DFT results

| Formula | Space group | System | Theory | Intrinsic resistivity at 300 K [μΩ cm] |
|---|---|---|---|---|
| Cu1 Nb1 Rh2 | #123 | on the lattice of ZrRh2Cu | PBEsol | 14.3 |
| Sc4InC2S | P-6m2 | - | PBEsol | 40.9 |